Computed values

tetragonal TiNbO4(100) surface (I-4m2, No. 119), t_film = 7.8 Å; PBEsol; surface energy: 0.67 J/m²
zinc-blende ZnS(110) surface (F-43m, No. 216), t_film = 13.3 Å; PBEsol; surface energy: 0.54 J/m²